Computed values

Formula, Case, Method, Result
"(Y, W):ZrO2, antipolar orthorhombic Pbca, Y/(all cations) = 6.25%, W/(all cations) = 3.12%", "stress-free, Zr29Y2WO64 SQS supercell, one configuration", r2SCAN+rVV10, effective coordination number of Y 6.9; mean bond length of Y 2.269 Å; effective coordination number of Zr 6.8; mean bond length of Zr 2.149 Å; effective coordination number of W 6.6; mean bond length of W 1.982 Å
"cation–anion codoped Pca2₁ ZrO2 (Y on 6.25% of cation sites, Cl on 3.12% of anion sites)", "stress-free, Zr30Y2O62Cl2 SQS supercell, one configuration", r2SCAN+rVV10, effective coordination number of Y 6.5; mean bond length of Y 2.280 Å; effective coordination number of Zr 6.6; mean bond length of Zr 2.151 Å; effective coordination number of O 3.4; mean bond length of O 2.153 Å